Relaxed structures from a DFT study of Ru(hfac)2(CO)2 adsorbed on Ru(0001) precovered with 0.6 hfac per nm²

They can include metastable forms and reference structures, such as a clean host or a free molecule. Learned potentials proposed many of the starting structures, and made any amorphous part.

A slab (C17F18H3O8Ru101), relaxed in rev-vdW-DF2 with the first 50 atoms held:
147
Lattice="13.5531 0 0 -6.7765 11.7373 0 0 0 27.5" pbc="T T F"
Ru 0 1.565 6
Ru 2.711 1.565 6
Ru 5.421 1.565 6
Ru 8.132 1.565 6
Ru 10.842 1.565 6
Ru -1.355 3.912 6
Ru 1.355 3.912 6
Ru 4.066 3.912 6
Ru 6.777 3.912 6
Ru 9.487 3.912 6
Ru -2.711 6.26 6
Ru 0 6.26 6
Ru 2.711 6.26 6
Ru 5.421 6.26 6
Ru 8.132 6.26 6
Ru -4.066 8.607 6
Ru -1.355 8.607 6
Ru 1.355 8.607 6
Ru 4.066 8.607 6
Ru 6.776 8.607 6
Ru -5.421 10.955 6
Ru -2.711 10.955 6
Ru 0 10.955 6
Ru 2.711 10.955 6
Ru 5.421 10.955 6
Ru 1.355 0.782 8.138
Ru 4.066 0.782 8.138
Ru 6.777 0.782 8.138
Ru 9.487 0.782 8.138
Ru 12.198 0.782 8.138
Ru 0 3.13 8.138
Ru 2.711 3.13 8.138
Ru 5.421 3.13 8.138
Ru 8.132 3.13 8.138
Ru 10.843 3.13 8.138
Ru -1.355 5.477 8.138
Ru 1.355 5.477 8.138
Ru 4.066 5.477 8.138
Ru 6.777 5.477 8.138
Ru 9.487 5.477 8.138
Ru -2.711 7.825 8.138
Ru 0 7.825 8.138
Ru 2.711 7.825 8.138
Ru 5.421 7.825 8.138
Ru 8.132 7.825 8.138
Ru -4.066 10.172 8.138
Ru -1.355 10.172 8.138
Ru 1.355 10.172 8.138
Ru 4.066 10.172 8.138
Ru 6.777 10.172 8.138
Ru 2.717 6.272 10.244
Ru -4.054 8.578 10.249
Ru 0.007 1.569 10.292
Ru 2.72 1.573 10.287
Ru 5.424 1.568 10.287
Ru 8.148 1.569 10.281
Ru 10.838 1.559 10.286
Ru -1.353 3.904 10.282
Ru 1.361 3.901 10.269
Ru 4.062 3.916 10.273
Ru 6.776 3.903 10.275
Ru 9.488 3.907 10.288
Ru -2.715 6.269 10.285
Ru -0.011 6.26 10.268
Ru 5.42 6.256 10.269
Ru 8.134 6.252 10.29
Ru -1.345 8.597 10.269
Ru 1.345 8.619 10.27
Ru 4.069 8.609 10.267
Ru 6.765 8.602 10.278
Ru -5.441 10.958 10.25
Ru -2.703 10.951 10.262
Ru 0.001 10.955 10.279
Ru 2.705 10.956 10.269
Ru 5.417 10.962 10.282
Ru 4.065 0.713 12.344
Ru 6.826 0.798 12.33
Ru 9.497 0.774 12.332
Ru 8.14 3.141 12.33
Ru 10.84 3.138 12.333
Ru 9.488 5.442 12.337
Ru -1.383 5.486 12.333
Ru 6.79 5.468 12.329
Ru 0.026 7.811 12.332
Ru 5.411 7.835 12.33
Ru 8.108 7.791 12.321
Ru 2.704 7.866 12.316
Ru -4.128 10.101 12.251
Ru 6.717 10.125 12.312
Ru 1.376 10.163 12.334
Ru 4.047 10.155 12.333
Ru 12.171 0.791 12.378
Ru 5.388 3.118 12.351
Ru 0.041 3.151 12.357
Ru 1.343 5.544 12.355
Ru 4.081 5.527 12.407
Ru -2.717 7.856 12.421
Ru -1.329 10.185 12.443
Ru 1.403 0.684 12.48
Ru 2.715 3.084 12.451
C 0.442 0.512 14.14
O 4.141 3.292 14.099
O 1.317 3.397 14.087
C 1.456 4.76 14.328
O -4.362 9.585 14.256
O 4.053 0.165 14.387
C 4.072 4.654 14.363
C -3.229 8.766 14.408
O 12.863 0.747 14.545
C 2.793 5.334 14.456
C -1.955 9.482 14.546
C -1.75 10.91 14.477
F 6.711 0.873 14.733
F 6.387 4.798 15.019
H 2.823 6.294 14.977
F 8.989 6.877 15.04
H -1.154 8.92 15.031
F -0.804 4.847 15.09
Ru -4.656 11.535 15.185
C -0.578 11.441 15.299
C 5.105 5.083 15.403
C 0.461 5.256 15.373
C -3.514 7.662 15.427
F 0.452 10.571 15.38
F 0.454 6.615 15.458
F -2.445 6.867 15.617
F 5.055 6.411 15.655
C 2.111 1.424 16.063
O 7.266 10.746 16.162
F 5.856 0.053 16.545
F 4.903 4.433 16.57
F 0.751 4.79 16.608
F -3.872 8.143 16.649
O 2.219 2.362 16.724
O -3.496 10.849 16.752
F 5.393 8.962 16.999
C 7.251 10.388 17.381
F 4.983 10.973 17.75
C 5.843 9.935 17.817
C -3.93 10.557 17.909
C -5.254 10.364 18.303
F -1.825 9.587 18.447
C -2.799 10.376 18.941
F 5.827 9.462 19.081
F -2.259 11.58 19.236
H -5.462 10.075 19.328
F -3.242 9.827 20.091

A slab (C17F18H3O8Ru101), relaxed in rev-vdW-DF2 with the first 50 atoms held:
147
Lattice="13.5531 0 0 -6.7765 11.7373 0 0 0 27.5" pbc="T T F"
Ru 0 1.565 6
Ru 2.711 1.565 6
Ru 5.421 1.565 6
Ru 8.132 1.565 6
Ru 10.842 1.565 6
Ru -1.355 3.912 6
Ru 1.355 3.912 6
Ru 4.066 3.912 6
Ru 6.777 3.912 6
Ru 9.487 3.912 6
Ru -2.711 6.26 6
Ru 0 6.26 6
Ru 2.711 6.26 6
Ru 5.421 6.26 6
Ru 8.132 6.26 6
Ru -4.066 8.607 6
Ru -1.355 8.607 6
Ru 1.355 8.607 6
Ru 4.066 8.607 6
Ru 6.776 8.607 6
Ru -5.421 10.955 6
Ru -2.711 10.955 6
Ru 0 10.955 6
Ru 2.711 10.955 6
Ru 5.421 10.955 6
Ru 1.355 0.782 8.138
Ru 4.066 0.782 8.138
Ru 6.777 0.782 8.138
Ru 9.487 0.782 8.138
Ru 12.198 0.782 8.138
Ru 0 3.13 8.138
Ru 2.711 3.13 8.138
Ru 5.421 3.13 8.138
Ru 8.132 3.13 8.138
Ru 10.843 3.13 8.138
Ru -1.355 5.477 8.138
Ru 1.355 5.477 8.138
Ru 4.066 5.477 8.138
Ru 6.777 5.477 8.138
Ru 9.487 5.477 8.138
Ru -2.711 7.825 8.138
Ru 0 7.825 8.138
Ru 2.711 7.825 8.138
Ru 5.421 7.825 8.138
Ru 8.132 7.825 8.138
Ru -4.066 10.172 8.138
Ru -1.355 10.172 8.138
Ru 1.355 10.172 8.138
Ru 4.066 10.172 8.138
Ru 6.777 10.172 8.138
Ru -2.714 6.273 10.233
Ru 5.432 6.281 10.245
Ru 0.005 1.552 10.276
Ru 2.711 1.563 10.278
Ru 5.422 1.555 10.271
Ru 8.126 1.556 10.273
Ru 10.84 1.579 10.276
Ru -1.374 3.922 10.285
Ru 1.359 3.903 10.264
Ru 4.071 3.889 10.255
Ru 6.772 3.91 10.275
Ru 9.501 3.926 10.281
Ru -0.007 6.275 10.28
Ru 2.701 6.272 10.252
Ru 8.134 6.263 10.271
Ru -4.054 8.599 10.29
Ru -1.363 8.6 10.289
Ru 1.364 8.602 10.289
Ru 4.064 8.603 10.277
Ru 6.787 8.617 10.273
Ru -5.422 10.957 10.288
Ru -2.709 10.96 10.277
Ru -0.001 10.954 10.286
Ru 2.706 10.955 10.284
Ru 5.418 10.958 10.28
Ru 1.357 0.76 12.336
Ru 4.064 0.789 12.335
Ru 6.769 0.758 12.333
Ru 9.484 0.771 12.326
Ru 12.196 0.768 12.329
Ru 0.003 3.078 12.345
Ru 5.42 3.107 12.329
Ru 1.38 5.439 12.316
Ru 4.094 5.452 12.277
Ru 6.759 5.495 12.31
Ru 0.007 7.839 12.333
Ru 8.131 7.84 12.326
Ru -4.077 10.185 12.332
Ru -1.343 10.181 12.333
Ru 1.337 10.178 12.335
Ru 4.05 10.215 12.335
Ru 6.805 10.194 12.332
Ru 8.088 3.091 12.351
Ru 10.834 3.085 12.389
Ru 2.706 3.178 12.383
Ru -1.325 5.494 12.425
Ru 9.443 5.51 12.429
Ru -2.707 7.801 12.398
Ru 5.434 7.833 12.365
Ru 2.714 7.822 12.505
C 9.181 4.311 13.98
C -1.047 4.376 14.009
O 2.302 4.544 14.063
C 3.408 5.404 14.276
O 5.079 7.955 14.341
O -0.235 3.584 14.493
O 8.339 3.56 14.485
C 2.918 6.799 14.498
C 3.747 7.964 14.521
O -2.722 7.252 14.675
Ru -2.73 5.12 14.92
F 3.835 10.307 14.935
H 1.96 6.874 15.028
F 4.643 3.516 15.095
F -1.486 9.586 15.07
F -3.553 10.333 15.181
C 4.304 4.816 15.365
C 3.323 9.122 15.416
F 5.459 5.5 15.518
F 1.985 9.277 15.524
O 10.845 3.208 15.64
C -3.202 7.997 15.623
C -2.669 9.441 15.71
F 12.232 0.686 16.07
O -1.37 5.739 16.363
O 9.395 5.29 16.457
F 3.677 4.804 16.569
C -4.136 7.677 16.593
F 10.161 0.916 16.74
C 11.536 2.863 16.654
F 3.821 8.973 16.661
C 11.417 1.35 16.929
C 8.954 6.385 16.894
F -2.474 9.797 16.993
H -4.497 8.49 17.223
C -0.906 4.974 17.267
C -1.169 3.619 17.466
F 1.038 6.309 17.527
F 6.9 7.201 17.799
F 7.293 5.059 17.983
C 7.859 6.268 17.98
F 11.793 1.027 18.184
C 0.044 5.716 18.225
H -0.678 3.116 18.294
F -0.635 6.683 18.885
F 0.603 4.899 19.139
F 8.42 6.483 19.2

A slab (C17F18H3O8Ru101), relaxed in rev-vdW-DF2 with the first 50 atoms held:
147
Lattice="13.5531 0 0 -6.7765 11.7373 0 0 0 27.5" pbc="T T F"
Ru 0 1.565 6
Ru 2.711 1.565 6
Ru 5.421 1.565 6
Ru 8.132 1.565 6
Ru 10.842 1.565 6
Ru -1.355 3.912 6
Ru 1.355 3.912 6
Ru 4.066 3.912 6
Ru 6.777 3.912 6
Ru 9.487 3.912 6
Ru -2.711 6.26 6
Ru 0 6.26 6
Ru 2.711 6.26 6
Ru 5.421 6.26 6
Ru 8.132 6.26 6
Ru -4.066 8.607 6
Ru -1.355 8.607 6
Ru 1.355 8.607 6
Ru 4.066 8.607 6
Ru 6.776 8.607 6
Ru -5.421 10.955 6
Ru -2.711 10.955 6
Ru 0 10.955 6
Ru 2.711 10.955 6
Ru 5.421 10.955 6
Ru 1.355 0.782 8.138
Ru 4.066 0.782 8.138
Ru 6.777 0.782 8.138
Ru 9.487 0.782 8.138
Ru 12.198 0.782 8.138
Ru 0 3.13 8.138
Ru 2.711 3.13 8.138
Ru 5.421 3.13 8.138
Ru 8.132 3.13 8.138
Ru 10.843 3.13 8.138
Ru -1.355 5.477 8.138
Ru 1.355 5.477 8.138
Ru 4.066 5.477 8.138
Ru 6.777 5.477 8.138
Ru 9.487 5.477 8.138
Ru -2.711 7.825 8.138
Ru 0 7.825 8.138
Ru 2.711 7.825 8.138
Ru 5.421 7.825 8.138
Ru 8.132 7.825 8.138
Ru -4.066 10.172 8.138
Ru -1.355 10.172 8.138
Ru 1.355 10.172 8.138
Ru 4.066 10.172 8.138
Ru 6.777 10.172 8.138
Ru 0.027 1.573 10.244
Ru 5.417 10.946 10.249
Ru 2.716 1.6 10.288
Ru 5.419 1.56 10.284
Ru 8.141 1.575 10.285
Ru 10.853 1.566 10.266
Ru -1.353 3.921 10.275
Ru 1.349 3.922 10.269
Ru 4.061 3.917 10.295
Ru 6.779 3.919 10.287
Ru 9.494 3.925 10.284
Ru 2.718 6.249 10.277
Ru -2.717 6.262 10.278
Ru -0.01 6.257 10.271
Ru 5.424 6.262 10.28
Ru 8.131 6.262 10.284
Ru -4.071 8.615 10.289
Ru -1.358 8.61 10.256
Ru 1.361 8.608 10.271
Ru 4.075 8.602 10.267
Ru 6.777 8.614 10.281
Ru -5.405 10.969 10.264
Ru -2.695 10.951 10.253
Ru 0.01 10.952 10.253
Ru 2.706 10.961 10.267
Ru 9.539 0.729 12.335
Ru 1.364 0.798 12.331
Ru 12.219 0.798 12.337
Ru 8.165 3.161 12.33
Ru 10.87 3.153 12.33
Ru -1.39 5.505 12.33
Ru 4.082 5.498 12.341
Ru 6.768 5.501 12.328
Ru 9.503 5.501 12.335
Ru -2.708 7.815 12.33
Ru 0 7.822 12.324
Ru 2.673 7.802 12.321
Ru 8.146 7.808 12.344
Ru 1.337 10.114 12.319
Ru -4.058 10.162 12.333
Ru 4.004 0.783 12.364
Ru 6.838 0.797 12.426
Ru -0.037 3.118 12.371
Ru 5.432 3.11 12.372
Ru 1.35 5.541 12.377
Ru 5.391 7.856 12.365
Ru 3.99 10.129 12.443
Ru -1.337 10.191 12.367
Ru 6.801 10.184 12.379
Ru 2.729 3.138 12.49
C 1.266 3.967 13.771
O 4.972 9.039 14.115
O 3.593 11.537 14.102
C 11.614 0.366 14.332
O -2.838 11.64 14.264
O 5.557 2.442 14.384
C 6.09 9.807 14.376
C -1.615 10.947 14.386
C 6.371 0.039 14.5
C 6.531 1.474 14.477
C 6.005 11.248 14.463
Ru 3.616 1.884 14.845
F 8.197 3.165 14.773
F 10.7 2.532 14.864
O 1.025 4.162 14.928
F 7.447 7.906 14.976
H 0.44 11.256 14.96
H -6.705 11.715 14.968
F -2.727 8.966 15.17
C 11.567 1.55 15.295
C 7.62 2.042 15.369
F -0.797 2.154 15.429
O 3.597 3.858 15.409
C 7.03 9.149 15.384
C -1.726 9.846 15.447
F -0.57 9.138 15.532
F -5.411 9.885 15.596
F 8.589 1.171 15.655
C 2.031 1.384 15.655
F 5.121 6.238 15.891
F 2.943 6.394 15.964
O 1.273 1.004 16.445
F 11.148 1.179 16.522
F 7.125 2.501 16.536
C 3.945 4.302 16.546
C 4.011 5.843 16.569
F 6.416 8.972 16.572
O 4.427 1.413 16.703
F -1.985 10.342 16.677
C 4.525 2.215 17.683
C 4.313 3.594 17.693
F 4.091 6.338 17.819
H 4.503 4.146 18.608
F 6.047 0.74 18.764
C 4.959 1.505 18.981
F 3.96 0.704 19.413
F 5.251 2.377 19.97

A slab (C17F18H3O8Ru101), relaxed in rev-vdW-DF2 with the first 50 atoms held:
147
Lattice="13.5531 0 0 -6.7765 11.7373 0 0 0 27.5" pbc="T T F"
Ru 0 1.565 6
Ru 2.711 1.565 6
Ru 5.421 1.565 6
Ru 8.132 1.565 6
Ru 10.842 1.565 6
Ru -1.355 3.912 6
Ru 1.355 3.912 6
Ru 4.066 3.912 6
Ru 6.777 3.912 6
Ru 9.487 3.912 6
Ru -2.711 6.26 6
Ru 0 6.26 6
Ru 2.711 6.26 6
Ru 5.421 6.26 6
Ru 8.132 6.26 6
Ru -4.066 8.607 6
Ru -1.355 8.607 6
Ru 1.355 8.607 6
Ru 4.066 8.607 6
Ru 6.776 8.607 6
Ru -5.421 10.955 6
Ru -2.711 10.955 6
Ru 0 10.955 6
Ru 2.711 10.955 6
Ru 5.421 10.955 6
Ru 1.355 0.782 8.138
Ru 4.066 0.782 8.138
Ru 6.777 0.782 8.138
Ru 9.487 0.782 8.138
Ru 12.198 0.782 8.138
Ru 0 3.13 8.138
Ru 2.711 3.13 8.138
Ru 5.421 3.13 8.138
Ru 8.132 3.13 8.138
Ru 10.843 3.13 8.138
Ru -1.355 5.477 8.138
Ru 1.355 5.477 8.138
Ru 4.066 5.477 8.138
Ru 6.777 5.477 8.138
Ru 9.487 5.477 8.138
Ru -2.711 7.825 8.138
Ru 0 7.825 8.138
Ru 2.711 7.825 8.138
Ru 5.421 7.825 8.138
Ru 8.132 7.825 8.138
Ru -4.066 10.172 8.138
Ru -1.355 10.172 8.138
Ru 1.355 10.172 8.138
Ru 4.066 10.172 8.138
Ru 6.777 10.172 8.138
Ru 8.114 6.268 10.242
Ru 0.006 1.563 10.251
Ru 2.714 1.571 10.277
Ru 5.419 1.562 10.269
Ru 8.124 1.563 10.277
Ru 10.831 1.578 10.26
Ru -1.379 3.921 10.254
Ru 1.347 3.906 10.28
Ru 4.056 3.912 10.276
Ru 6.777 3.918 10.285
Ru 9.472 3.918 10.263
Ru -2.711 6.27 10.272
Ru -0.006 6.256 10.28
Ru 2.71 6.259 10.277
Ru 5.414 6.262 10.299
Ru -4.06 8.608 10.265
Ru -1.354 8.603 10.285
Ru 1.357 8.603 10.277
Ru 4.055 8.604 10.29
Ru 6.779 8.61 10.287
Ru -5.421 10.943 10.28
Ru -2.717 10.957 10.28
Ru 0.002 10.951 10.272
Ru 2.708 10.961 10.28
Ru 5.419 10.963 10.278
Ru 4.11 0.747 12.329
Ru 6.785 0.782 12.334
Ru 9.47 0.766 12.328
Ru 5.425 3.119 12.33
Ru 8.089 3.092 12.324
Ru 10.796 3.127 12.332
Ru 4.048 5.447 12.333
Ru 6.735 5.423 12.348
Ru -1.324 5.485 12.32
Ru 1.354 5.5 12.341
Ru 0.024 7.818 12.335
Ru 2.693 7.819 12.335
Ru -4.017 10.172 12.325
Ru -1.341 10.18 12.333
Ru 1.361 10.175 12.333
Ru 4.031 10.173 12.337
Ru 12.176 0.787 12.361
Ru 2.693 3.094 12.37
Ru -0.021 3.154 12.372
Ru 9.493 5.511 12.419
Ru -2.686 7.832 12.387
Ru 5.38 7.836 12.36
Ru 6.791 10.24 12.352
Ru 1.444 0.727 12.454
Ru 8.192 7.793 12.452
C 7.114 7.532 14.017
O 1.856 2.143 14.12
C 9.656 4.697 14.141
O -6.364 11.405 14.134
C 12.853 0.464 14.363
C 0.622 2.724 14.367
C -0.576 1.908 14.461
O 6.036 7.748 14.544
O 10.099 3.688 14.658
O -3.084 7.599 14.819
H 12.131 2.404 14.942
F 1.617 4.817 15.019
Ru 8.75 6.416 14.95
F 4.7 10.327 14.98
F -1.165 10.055 15.157
O 7.135 5.215 15.3
F -0.497 7.963 15.269
C 0.708 3.86 15.383
C 5.118 11.572 15.368
F 5.752 2.624 15.528
F 10.785 0.585 15.561
F -0.481 4.485 15.552
C -2.79 8.402 15.783
C -1.323 8.873 15.825
F 4.701 4.476 16.027
C 7.068 4.441 16.312
C 5.727 3.685 16.385
O 7.954 7.575 16.5
F 1.105 3.399 16.591
O 9.793 5.663 16.553
F 5.717 11.411 16.57
C -3.611 8.895 16.789
C 8.622 8.493 17.051
F -0.911 9.083 17.088
C 8.028 4.199 17.299
C 9.284 4.809 17.35
H -3.177 9.624 17.471
F 5.48 3.202 17.619
F 11.308 3.76 17.992
H 7.772 3.504 18.093
F 6.582 9.03 18.169
C 7.91 9.161 18.249
F -5.34 10.475 18.334
C 10.251 4.438 18.49
F -2.838 5.553 19.092
F 9.668 3.667 19.432
F 8.329 8.564 19.396

A slab (C17F18H3O8Ru101), relaxed in rev-vdW-DF2 with the first 50 atoms held:
147
Lattice="13.5531 0 0 -6.7765 11.7373 0 0 0 27.5" pbc="T T F"
Ru 0 1.565 6
Ru 2.711 1.565 6
Ru 5.421 1.565 6
Ru 8.132 1.565 6
Ru 10.842 1.565 6
Ru -1.355 3.912 6
Ru 1.355 3.912 6
Ru 4.066 3.912 6
Ru 6.777 3.912 6
Ru 9.487 3.912 6
Ru -2.711 6.26 6
Ru 0 6.26 6
Ru 2.711 6.26 6
Ru 5.421 6.26 6
Ru 8.132 6.26 6
Ru -4.066 8.607 6
Ru -1.355 8.607 6
Ru 1.355 8.607 6
Ru 4.066 8.607 6
Ru 6.776 8.607 6
Ru -5.421 10.955 6
Ru -2.711 10.955 6
Ru 0 10.955 6
Ru 2.711 10.955 6
Ru 5.421 10.955 6
Ru 1.355 0.782 8.138
Ru 4.066 0.782 8.138
Ru 6.777 0.782 8.138
Ru 9.487 0.782 8.138
Ru 12.198 0.782 8.138
Ru 0 3.13 8.138
Ru 2.711 3.13 8.138
Ru 5.421 3.13 8.138
Ru 8.132 3.13 8.138
Ru 10.843 3.13 8.138
Ru -1.355 5.477 8.138
Ru 1.355 5.477 8.138
Ru 4.066 5.477 8.138
Ru 6.777 5.477 8.138
Ru 9.487 5.477 8.138
Ru -2.711 7.825 8.138
Ru 0 7.825 8.138
Ru 2.711 7.825 8.138
Ru 5.421 7.825 8.138
Ru 8.132 7.825 8.138
Ru -4.066 10.172 8.138
Ru -1.355 10.172 8.138
Ru 1.355 10.172 8.138
Ru 4.066 10.172 8.138
Ru 6.777 10.172 8.138
Ru 1.348 8.606 10.247
Ru -0.005 1.567 10.293
Ru 2.72 1.562 10.28
Ru 5.423 1.56 10.268
Ru 8.129 1.571 10.282
Ru 10.841 1.552 10.269
Ru -1.343 3.913 10.282
Ru 1.365 3.907 10.274
Ru 4.068 3.917 10.274
Ru 6.78 3.902 10.258
Ru 9.477 3.924 10.262
Ru -2.73 6.267 10.266
Ru 0.015 6.262 10.259
Ru 2.708 6.262 10.263
Ru 5.42 6.259 10.291
Ru 8.131 6.26 10.28
Ru -4.078 8.619 10.28
Ru -1.343 8.598 10.28
Ru 4.074 8.611 10.286
Ru 6.771 8.62 10.285
Ru -0.003 10.948 10.276
Ru 2.703 10.948 10.283
Ru -5.434 10.957 10.278
Ru -2.717 10.95 10.28
Ru 5.423 10.951 10.279
Ru 9.454 0.745 12.322
Ru 1.384 0.803 12.346
Ru 4.109 0.762 12.323
Ru 6.761 0.769 12.336
Ru 2.782 3.115 12.325
Ru 5.452 3.12 12.318
Ru 10.845 3.131 12.294
Ru -1.408 5.522 12.299
Ru 4.092 5.489 12.329
Ru 6.748 5.485 12.323
Ru 2.724 7.823 12.308
Ru 5.408 7.792 12.337
Ru 8.127 7.83 12.33
Ru -2.756 7.853 12.321
Ru 4.025 10.144 12.324
Ru -4.056 10.168 12.326
Ru -1.354 10.179 12.335
Ru 1.329 10.155 12.322
Ru 12.202 0.762 12.357
Ru 8.191 3.098 12.386
Ru 0.002 3.18 12.377
Ru 1.427 5.46 12.447
Ru 9.419 5.523 12.403
Ru -0.032 7.78 12.397
Ru 6.757 10.132 12.543
O 12.274 0.34 14.348
O 10.567 3.277 14.294
C 9.154 3.39 14.346
O -1.456 6.035 14.342
O 1.58 0.774 14.441
C -0.352 6.91 14.395
C 5.877 10.792 14.427
O 0.152 3.792 14.483
C 1.145 4.774 14.478
H 7.624 4.954 14.54
C 0.94 6.211 14.499
C 8.72 4.811 14.551
F 2.877 3.122 14.729
C 7.301 10.383 14.651
H 1.753 6.792 14.942
F 3.619 10.171 14.94
F 9.068 1.124 15.11
F -1.64 8.812 15.104
C -5.384 11.444 15.07
H 7.404 9.456 15.214
C 2.346 4.282 15.275
F 3.361 5.176 15.33
C 4.92 10.004 15.34
F 7.281 2.366 15.435
C 8.634 2.393 15.381
C -0.569 8.034 15.413
F 5.16 8.671 15.362
F 7.379 7.017 15.545
F 0.52 8.84 15.495
Ru -1.559 4.297 15.599
C 9.305 5.562 15.616
F -4.221 7.922 15.922
C 8.581 6.818 16.144
F -3.374 10.922 16.203
O 10.346 5.324 16.291
C -4.643 11.349 16.423
F 2.024 3.955 16.54
F 9.063 2.675 16.643
C 11.948 2.712 16.588
F 4.998 10.453 16.606
F -0.807 7.571 16.669
F 2.189 0.813 17.02
C -0.58 4.95 17.032
O 11.996 1.749 17.215
F -5.238 10.479 17.263
F 8.367 6.715 17.466
O -0.076 5.246 18.025

A slab (C17F18H3O8Ru101), relaxed in rev-vdW-DF2 with the first 50 atoms held:
147
Lattice="13.5531 0 0 -6.7765 11.7373 0 0 0 27.5" pbc="T T F"
Ru 0 1.565 6
Ru 2.711 1.565 6
Ru 5.421 1.565 6
Ru 8.132 1.565 6
Ru 10.842 1.565 6
Ru -1.355 3.912 6
Ru 1.355 3.912 6
Ru 4.066 3.912 6
Ru 6.777 3.912 6
Ru 9.487 3.912 6
Ru -2.711 6.26 6
Ru 0 6.26 6
Ru 2.711 6.26 6
Ru 5.421 6.26 6
Ru 8.132 6.26 6
Ru -4.066 8.607 6
Ru -1.355 8.607 6
Ru 1.355 8.607 6
Ru 4.066 8.607 6
Ru 6.776 8.607 6
Ru -5.421 10.955 6
Ru -2.711 10.955 6
Ru 0 10.955 6
Ru 2.711 10.955 6
Ru 5.421 10.955 6
Ru 1.355 0.782 8.138
Ru 4.066 0.782 8.138
Ru 6.777 0.782 8.138
Ru 9.487 0.782 8.138
Ru 12.198 0.782 8.138
Ru 0 3.13 8.138
Ru 2.711 3.13 8.138
Ru 5.421 3.13 8.138
Ru 8.132 3.13 8.138
Ru 10.843 3.13 8.138
Ru -1.355 5.477 8.138
Ru 1.355 5.477 8.138
Ru 4.066 5.477 8.138
Ru 6.777 5.477 8.138
Ru 9.487 5.477 8.138
Ru -2.711 7.825 8.138
Ru 0 7.825 8.138
Ru 2.711 7.825 8.138
Ru 5.421 7.825 8.138
Ru 8.132 7.825 8.138
Ru -4.066 10.172 8.138
Ru -1.355 10.172 8.138
Ru 1.355 10.172 8.138
Ru 4.066 10.172 8.138
Ru 6.777 10.172 8.138
Ru -0.001 1.575 10.297
Ru 2.719 1.562 10.288
Ru 5.423 1.561 10.266
Ru 8.124 1.572 10.273
Ru 10.841 1.551 10.27
Ru -1.346 3.906 10.275
Ru 1.364 3.912 10.284
Ru 4.062 3.908 10.281
Ru 6.775 3.903 10.256
Ru 9.48 3.923 10.258
Ru 5.425 6.249 10.285
Ru -2.733 6.271 10.256
Ru 0.015 6.268 10.261
Ru 2.702 6.275 10.284
Ru 8.131 6.259 10.275
Ru -4.078 8.622 10.281
Ru -1.342 8.599 10.287
Ru 1.349 8.6 10.273
Ru 4.07 8.617 10.257
Ru 6.787 8.609 10.276
Ru -0.009 10.949 10.282
Ru -5.419 10.963 10.274
Ru -2.712 10.952 10.282
Ru 2.691 10.955 10.257
Ru 5.427 10.953 10.271
Ru 9.46 0.737 12.319
Ru 1.395 0.782 12.332
Ru 4.098 0.759 12.331
Ru 6.766 0.771 12.335
Ru 2.764 3.106 12.333
Ru 5.449 3.117 12.323
Ru 10.829 3.13 12.3
Ru 4.087 5.438 12.317
Ru -1.419 5.505 12.275
Ru 6.757 5.482 12.323
Ru 5.424 7.783 12.333
Ru 8.134 7.838 12.337
Ru -2.751 7.857 12.319
Ru -4.06 10.177 12.335
Ru -1.358 10.186 12.337
Ru 1.321 10.172 12.331
Ru 4.038 10.193 12.332
Ru 12.201 0.772 12.359
Ru 8.179 3.101 12.367
Ru 0.006 3.18 12.384
Ru 9.42 5.519 12.382
Ru -0.057 7.773 12.415
Ru 2.79 7.851 12.37
Ru 1.396 5.465 12.45
Ru 6.756 10.188 12.475
O 4.245 8.053 14.053
O 12.371 0.502 14.346
O 10.483 3.243 14.302
C 9.075 3.418 14.332
O -1.534 5.918 14.303
C 4.414 9.449 14.302
C -0.504 6.872 14.396
O 0.112 3.796 14.498
C 1.074 4.815 14.491
C 8.693 4.863 14.495
H 7.592 5.018 14.49
C 0.824 6.25 14.524
C 5.862 9.794 14.484
C 6.351 11.141 14.513
F 2.798 3.163 14.771
F 1.46 0.818 14.87
H 1.61 6.864 14.975
H 6.464 9.05 15.017
F 8.774 1.189 15.151
F 8.407 7.776 15.205
F -2.251 8.273 15.18
C 2.294 4.355 15.277
F 3.313 5.244 15.259
F -0.228 9.092 15.31
F 2.229 9.61 15.269
C 8.469 2.492 15.387
F 7.117 2.602 15.432
C -0.939 7.953 15.395
F -5.076 10.45 15.442
C -5.98 11.448 15.371
C 3.556 9.79 15.517
Ru -1.636 4.253 15.608
C 9.25 5.574 15.61
F 3.728 11.049 15.945
C 8.442 6.781 16.144
O 10.272 5.307 16.294
F 7.158 6.427 16.387
F 0.439 0.029 16.629
C 11.791 2.699 16.646
F 8.914 2.767 16.646
F 2.009 4.09 16.566
F 3.864 8.964 16.558
F -0.86 7.546 16.689
C -0.662 4.911 17.044
O 11.733 1.771 17.32
F 8.963 7.29 17.258
O -0.172 5.207 18.044
